{"compound": "low-density a-InGaZnO₄ model with ρ = 5.24 g·cm⁻³", "system": "Ga atom (bonded to 4 O at 1.82 to 1.90 Å), melt-quench model no. 1, without defects", "method": "DFT-r2SCAN", "remark": "such values missed their lab check; a learned potential made the glass; the sign means little, as η is near 1", "⁷¹Ga quadrupolar coupling constant C_Q [MHz]": -10.8, "asymmetry parameter η of the electric field gradient tensor": 0.99}
{"compound": "amorphous In-Ga-Zn-O (In:Ga:Zn = 10:1:1)", "system": "O atom (bonded to 3 In; 3.31 Å from the defect) at an O vacancy (charge +2; the missing O was bonded to 4 In; nearest metals In at 2.2 Å, In at 2.5 Å, In at 2.6 Å, In at 2.6 Å and In at 3.7 Å)", "method": "DFT-r2SCAN", "remark": "not checked against measurements; a learned potential made the glass; without the cell's charged background, about 0.2 eV higher per unit of positive charge; with the core hole its sign may differ", "initial-state O 1s binding energy relative to the average for oxygen in the defect-free film [eV]": -0.04, "initial-state chemical shift of the O 1s XPS binding energy from the same atom's defect-free value [eV]": -0.02}
{"compound": "O vacancy near the amorphous Al₂O₃/amorphous InGaZnO₄ interface", "system": "5.1 Å into the amorphous Al2O3 from interface 2, total charge +2, reaction: H in the O vacancy + H on a nearby anion → the vacancy + H2", "method": "r2SCAN + harmonic transition-state theory", "remark": "one path at one site in one model; only H's modes are counted; no tunnelling; not checked against measurements", "hydrogen-to-deuterium isotope effect on the forward reaction rate at 125 °C": 3.1, "hydrogen-to-deuterium isotope effect on the forward reaction rate at 400 °C": 2.1}
{"compound": "tetragonal (P42/nmc) ZrO₂ doped with 6.25 at.% Ce (cation basis)", "system": "Zr₃₀Ce₂O₆₄ SQS supercell, one configuration, matched to the polar phase's (001) plane at -2% biaxial strain, own lowest-energy orientation", "method": "DFT-PBEsol", "remark": "not checked against measurements", "direction-averaged optical permittivity": 5.76}
{"compound": "amorphous In-Ga-Zn-O (In:Ga:Zn = 1:1:2)", "system": "O atom (bonded to 1 In and 2 Zn; to 1 In and 3 Zn without the defect; 3.20 Å from the defect) at interstitial H (charge -1; as a hydroxyl; nearest metals Zn at 2.4 Å, Zn at 2.5 Å, Zn at 2.6 Å, In at 2.8 Å and Zn at 3.1 Å)", "method": "DFT-r2SCAN", "remark": "such values missed their lab check; a learned potential made the glass; it may ionize in a larger cell; metals trap two of the electrons, and in HSE06 such forms are almost never as stable as charge +1", "oxygen-17 quadrupolar coupling C_Q [MHz]": 4.38, "asymmetry parameter η of the electric field gradient tensor": 0.47}
{"compound": "B(OH)₂-OSi(OH)₃ + H₂F₃⁻ reaction in water (B–O cleavage, borosilicate glass cluster model)", "system": "associative pathway, 3 additional explicit waters, etchant concentration 1 mol/L", "method": "PBE0-D3(BJ)/SMD//B3LYP-D4", "remark": "this method missed its lab check", "Gibbs free energy of the reactant complex relative to the separated reactants at 25 °C [kJ/mol]": 2.4, "Gibbs energy of activation for TS1 measured from the separated reactants (B-F formation and H transfer, 25 °C) [kJ/mol]": 37.0, "relative Gibbs energy of intermediate 1 (adduct, 25 °C, separated reactants = 0) [kJ/mol]": 6.0, "relative free energy at 25 °C of the adduct formed as the second intermediate, with the sum of the isolated reactants set to zero [kJ/mol]": 22.1, "ΔG‡ for B-O bond cleavage via TS3 measured from the separated reactants at 25 °C [kJ/mol]": 29.1, "Gibbs free energy change from the separated reactants to the product complex at 25 °C [kJ/mol]": -9.4}
{"compound": "bare Mo(110) substrate", "system": "ordered monolayer of the phosphonic acid C11H23O3P (R-PO(OH)2 → RPO3H* + ½ H2, R = undec-10-enyl), 4.77 molecules/nm², 1 per cell", "method": "optB88-vdW on rev-vdW-DF2 geometries", "remark": "not checked against measurements; noisy by about 0.05 eV", "work function of the unfunctionalized surface [eV]": 4.85}
{"compound": "perovskite SrTiO3 with 6 Ba for Sr in 8 formula units", "system": "one quasi-random cell, stress-free, space group Cm, pseudocubic axes a ≤ b ≤ c, single domain at 0 K and fixed strain", "method": "r2SCAN+rVV10 with PBEsol's Born charges and ε∞", "remark": "this method missed its lab check; functionals disagree over twofold along one direction; the cell is polar, so this may be a frozen ferroelectric's response; omits the quantum motion that keeps real SrTiO3 non-polar", "smallest principal component of the static permittivity tensor": 39.8, "intermediate principal component of the diagonalized static dielectric tensor": 78.6, "static dielectric constant κ along the highest-permittivity principal axis": 89.7}
{"compound": "an O vacancy in a stack of monoclinic HfO2(010) between W(110) electrodes with 5.6 more O per nm²", "system": "9.0 Å from the electrode's outer plane at interface 1, in the monoclinic HfO2, at a site bonded to 3 Hf, 9.4×10¹³ per cm²", "method": "DFT-r2SCAN", "remark": "one site in one model; another charge is nearly as low", "defect charge q for the Fermi level at that of the electrode [e]": 0.00, "electron transfer to the electrode from the defect (QTAIM/Bader), number of electrons": 0.01, "shortest cross-vacancy Hf-Hf distance [Å]": 3.28}
{"compound": "N2H4 adsorbed on dried amorphous SiO2, with strained, exposed Si and 1.4 free OH per nm²", "system": "coverage 0.69 per nm², intact", "method": "r2SCAN+rVV10", "remark": "one small patch, and a learned potential made the glass; the surface is metastable, as it has a lower form", "deformation energy of the surface [eV]": 0.93, "deformation energy of the adsorbate [eV]": 0.14, "interaction energy between the distorted adsorbate and distorted surface [eV]": -2.88, "non-local van der Waals contribution to the adsorption energy [eV]": -0.18, "ΔZPVE upon adsorption [eV]": 0.13, "maximum adsorbate vibrational wavenumber (harmonic approximation) [cm-1]": 3519}
{"compound": "the reaction Ta(CH3O)2* → Ta(CH3O)* + CH3O* on Al-terminated Al3Ta(110)", "method": "r2SCAN+rVV10//rev-vdW-DF2", "remark": "the same calculation in rev-vdW-DF2 missed its lab check; the saddle has no imaginary mode on a rigid slab; an earlier saddle may be higher", "activation energy (Ea) relative to the adsorbed reactant state [eV]": 0.73}
{"compound": "P_Nb in NbSi₂(101̄2) (Si-terminated, site depth 3.3 Å)", "system": "P moves off-site on relaxation", "method": "RPBE on rescaled rev-vdW-DF2 geometries", "remark": "the same calculation in rev-vdW-DF2 missed its lab check on pure metals; metastable, as a structure with a displaced host atom lies lower; reference state: metastable, as a structure with a displaced host atom lies lower", "segregation energy relative to the equivalent site 4.1 Å below the surface (negative if this site is favored) [eV]": -0.48}